First-principles data

crystal & space group & case & functional & remark & substitution energy [eV] \\
\hline
Cu₃NbS₃Se & R3m & Mg on the Cu site, substituted fraction x = 1/12 & WC & doubtful: it includes the strain energy of another functional's geometry & -0.2 \\